compound; symmetry; system; theory; remark; result
SnSi2; P2/m, #10; Si-site Al (site 2 of 4), on 1 of 16 sublattice sites; GAM; doubtful: it includes the strain energy of another functional's geometry; substitution energy E_sub 0.85 eV
Pt6Zn2PbSb3; Pm, #6; -; PBEsol; -; calculated E_g 0.00 eV
Na3ScF6; P21/c; -; HSE06; -; "calculated maximum gap around the Fermi energy 9.322 eV; calculated energy gap between occupied and unoccupied states 9.322 eV"
Mg2Cd2ZnS5; Cm; -; B3PW91; -; "calculated maximum gap around the Fermi energy 3.427 eV; calculated energy gap between occupied and unoccupied states 3.427 eV"
WVS3Te; P3m1, #156; -; rVV10; -; "electronic DOS in a window of about ±0.4 eV centered on the Fermi energy 0.323 states/eV per atom; spin polarization near the Fermi level -32.25 %; largest local magnetic moment (spin contribution) 0.771 Bohr magnetons"
BaMnFeAs2; I-4m2, #119; (100)-oriented surface, 3.9 Å thick film; r2SCAN; doubtful; "electronic DOS in a window of about ±0.2 eV centered on the Fermi energy 0.318 states/eV per atom; spin polarization near the Fermi level 41.82 %"
Ca2CoC2N2; Ibam; -; r2SCAN; -; "lattice parameter a 7.292 Å; b 9.787 Å; cell length c 4.904 Å"
Al5P2Sb3; I-4m2; -; PBEsol; without LO-TO splitting; highest phonon wavenumber at q = 0 (without LO–TO splitting) 400 cm-1